At the r2SCAN meta-GGA level, an O atom (bonded to 1 Ga and 2 Zn; 2.97 Å from the defect) at interstitial H (charge -1; as H on metal; nearest metals Zn at 1.6 Å, Zn at 1.6 Å, Ga at 3.0 Å, Zn at 3.5 Å and Zn at 3.6 Å) in amorphous GaZnO_x (Ga/Zn = 1/2) (remark: not checked against measurements; a learned potential made the glass; usually not the lowest form at this charge; includes a lasting rearrangement of the glass; without the cell's charged background, about 0.2 eV higher per unit of positive charge; with the core hole its sign may differ) shows an initial-state O 1s core-level binding energy shift relative to the O average in the defect-free film of 0.06 eV and an initial-state O 1s core-level binding energy shift relative to the same atom in the defect-free structure of 0.14 eV.
At the LC-ωPBE-D3(BJ)/SMD//B3LYP-D4 level, aqueous OH⁻-induced Ge–Ge bond cleavage in Ge(OGeH3)(GeH3)2–GeH3, a cluster model for germanium beneath its native oxide (3 further explicit waters, etchant at 1 mol/L, direct path with no adduct) (remark: this method missed its lab check) shows a ΔGRC relative to isolated reactants (T = 25 °C) of 32.3 kJ/mol, a free energy of the hydrogen-transfer transition state TS2 with respect to the isolated reactants at 25 °C of 94.5 kJ/mol and a Gibbs free energy change from the separated reactants to the product complex at 25 °C of 22.1 kJ/mol.
According to harmonic transition-state theory on RPBE//rev-vdW-DF2, the surface step CH3CH(C)NCHCNC(CH2)CH2* + O* → CH3CH(C)NCHCNC(CH)CH2* + OH* on the (111) face of nickel has a log10(k_rev/s⁻¹) at 300 °C, per site at unit coverages of 4.7.
At the r2SCAN+rVV10 level, co-substituted orthorhombic HfO2 (space group Pbcn, No. 60) with cation-site occupancies of 3.12% La and 3.12% Y and 1.56% of the O sublattice unoccupied to balance the charge (stress-free, one quasi-random Hf30LaYO63 cell) shows an ECN(O) of 2.9 and an average bond distance of O to its bonded neighbors of 2.084 Å.
At the HSE06 hybrid DFT level, the Ti_{Si}–F_{i} pair in 4H-SiC [P6_3mc] (4H polytype, charge 0, spin 1/2, on the quasi-cubic site of Si, about Cs symmetry, nucleus: C with 4 Si at 1.86 to 1.89 Å, 3.89 Å from the atom with the most spin, mean of 2 alike) (remark: this charge is never the stable one) shows a smallest-magnitude principal component of the carbon-13 HFC tensor of 10.6 MHz, a middle principal component of the carbon-13 HFC tensor (ordered by magnitude) of 10.9 MHz, an A(¹³C) principal value (largest in magnitude) of 13.5 MHz and a core-polarization contribution to the ¹³C isotropic hyperfine coupling constant of -0.52 MHz.
At the r2SCAN+rVV10//rev-vdW-DF2 level, RuF5 adsorbed on Al/Ru-terminated RuAl(110) (remark: the same calculation in rev-vdW-DF2 missed its lab check; the slab's lower magnetic state isn't used) shows an E_ads (negative if bound) of -5.55 eV and a reaction energy of formation from solid ruthenium, gaseous HF and gaseous H2 of -1.50 eV.
According to PBEsol on r2SCAN geometries, one impact of a neutral 50 eV Ne atom on fluorinated monoclinic HfO2(-111) surface with 18.3 F atoms per nm² (incident along the normal, aimed at a point 0.1 Å from the highest Hf atom, on a line that passes 0.54 Å from F 1.8 Å above the top and 0.10 Å from Hf at the top, slab at 0 K) (remark: not checked against measurements; one trajectory, not a mean) has a net energy change of the relaxed slab plus any departed species at rest, relative to the pristine slab and the free projectile of 8.38 eV.
According to r2SCAN meta-GGA, Br hopping between interstitial positions in W [Pm-3n] (at the highest saddle for diffusion in three dimensions, Br next to 5 W, host W displaced off the lattice sites) (remark: rough, from a coarse k-mesh) has a relaxation volume of 23.4 Å³.